DFT results

Formula & Space group & Case & Method & Result \\
\hline
Ta2PtPd & Cmmm & - & HSEsol & N(E) within ~0.2 eV of E$_{F}$ 0.459 states/eV per atom; ⟨v$_{F}$⟩ 6.898 10⁵ m/s; Hill shear modulus 115.8 GPa; E$_{Hill}$ 303.1 GPa; ν$_{H}$ 0.308; speed of sound (longitudinal, polycrystalline) 4.874 km/s \\
KGaSe2 & C2/c & +2.4% biaxial strain in the (001) plane & PBEsol & lowest ω$_{opt}$(Γ) (< 0 if imaginary) 26.52 cm⁻¹; mean electronic dielectric constant ε$_{∞}$ 4.631; static refractive index n(0) averaged over directions 2.152 \\
tetragonal ZnBeMg$_{2}$Se$_{4}$ & I-42m & - & LDA & harmonic mean of the directional hole effective masses 0.409 m₀ \\
cubic cesium hexafluorotantalate & Fm-3m & - & PBEsol & ν$_{H}$ 0.363 \\